Simulation summary

## Sr4CuO5 (Immm)
r²SCAN results
volume: 15.6 Å³ per atom